Calculated properties

With rev-vdW-DF2, we obtain for HCOOH* dissociation into HCO* and OH* on Ir(211) with 1.8 preadsorbed CH2CHCH2 per nm² (supercell area of 1.09 nm²) (remark: this method missed its lab check on clean surfaces' barriers; any barrier to entering the layer is left out) an ETS relative to the gas-phase reactant of -0.59 eV.
Calculations on CH3CH2OH(ads) → CH2CH2OH(ads) + H(ads) on Mo(110) at a CH2CHCHCH2 precoverage of 1.8 nm⁻² (supercell area of 1.12 nm²) with optB88-vdW//rev-vdW-DF2 (remark: the same calculation in rev-vdW-DF2 missed its lab check on clean surfaces' barriers; the layer has a lower arrangement that the search missed; any barrier to entering the layer is left out) yield an ETS relative to the gas-phase reactant of -0.03 eV.
With RPBE//rev-vdW-DF2, we obtain for the reaction AlH(CH3)2* → Al(CH3)2* + H* on Al-terminated Al3Ti(110) precovered with 8.6 Br per nm² (1.4 nm² cell) (remark: the layer has a lower arrangement that the search missed; the surface itself rearranges; counts from the reactant's rearranged layer; may include a further rebuilding of the surface; a lower path, on which other bonds change too, may exist; any barrier to entering the layer is left out) an ETS relative to the gas-phase reactant of 0.39 eV.
With RPBE//rev-vdW-DF2, we obtain for BH3* → BH2* + H* on Rh(111) with 2.5 Me-amd per nm² (1.57 nm² cell, Me-amd: N,N'-dimethylacetamidinate) (remark: any barrier to entering the layer is left out) an ETS relative to the gas-phase reactant of -1.71 eV.
Calculations on the reaction SiH2Br2* → SiHBr2* + H* on Sc/Si-terminated ScSi(010) (axes c < a < b) with rev-vdW-DF2 (remark: this method missed its lab check; it probably has a faster way to split; further bonds break past the saddle; the top lies below the separated reactants or products) yield an ETS relative to the gas-phase reactant of -2.58 eV.
Calculations on dissociation of adsorbed Si2Cl6 into SiCl2SiCl3* and Cl* on Si-terminated CoSi2(111) bearing 0.7 ⁱPr-DAD per nm² (1.49 nm² cell, iPr-dad: 1,4-diisopropyl-1,4-diazabutadiene) with RPBE//rev-vdW-DF2 yield an ETS relative to the gas-phase reactant of 1.90 eV.
With rev-vdW-DF2, we obtain for the surface reaction Ta(CH3)3Cl2_ad → Ta(CH2)(CH3)2Cl2_ad + H_ad on Al-terminated Al3Ta(110) in the presence of 17.9 coadsorbed Ta per nm² (supercell area of 1.4 nm²) (remark: this method missed its lab check on clean surfaces' barriers) an ETS relative to the gas-phase reactant of -5.25 eV.
Calculations on the reaction SiCl4* → SiCl3* + Cl* on Si-terminated IrSi(011) (axes b < a < c) precovered with 7.6 Cl per nm² (1.57 nm² cell) with RPBE//rev-vdW-DF2 (remark: the barrier may be too high, as the path starts above the reactants' lowest state; the layer rearranges into a higher form than its reference, and a lower one may exist) yield an ETS relative to the gas-phase reactant of 4.13 eV and a difference in gas-referenced transition-state energy between the covered and clean surfaces (covered − clean) of 2.74 eV.
Calculations on the reaction N2H4* → 2 NH2* on Ru(0001) precovered with 2.9 tmm per nm² (1.02 nm² cell, tmm: trimethylenemethane) with optB88-vdW//rev-vdW-DF2 (remark: the same calculation in rev-vdW-DF2 missed its lab check on clean surfaces' barriers; any barrier to entering the layer is left out) yield an ETS relative to the gas-phase reactant of -0.26 eV.
With RPBE//rev-vdW-DF2, we obtain for the reaction Si2H6* → SiH3SiH2* + H* on Ni-terminated δ-Ni2Si(100) (axes b < a < c) precovered with 2.9 CH2CHCH2 per nm² (1.05 nm² cell) (remark: the layer rearranges into a higher form than its reference, and a lower one may exist) an ETS relative to the gas-phase reactant of -0.53 eV and a difference in gas-referenced transition-state energy between the covered and clean surfaces (covered − clean) of 1.50 eV.
Calculations on the splitting of surface-bound WOF4 into adsorbed WOF3 and one fluorine adatom on the silicon-terminated (112) face of tetragonal WSi2 precovered with 6.4 chlorine atoms per square nanometer (supercell area of 1.24 nm²) with rev-vdW-DF2 (remark: this method missed its lab check on clean surfaces' barriers; the layer has a lower arrangement that the search missed; the surface itself rearranges; may include a further rebuilding of the surface) yield an ETS relative to the gas-phase reactant of 0.25 eV.
Calculations on the reaction TiF4* → TiF3* + F* on Al-terminated γ-TiAl(110) precovered with 6.6 C2H5 per nm² (supercell area of 1.37 nm²) with r2SCAN+rVV10//rev-vdW-DF2 (remark: the same calculation in rev-vdW-DF2 missed its lab check on clean surfaces' barriers; the surface itself rearranges; the layer rearranges into a higher form than its reference, and a lower one may exist; may include a further rebuilding of the surface; any barrier to entering the layer is left out; the slab's lower magnetic state isn't used) yield an ETS relative to the gas-phase reactant of -0.43 eV.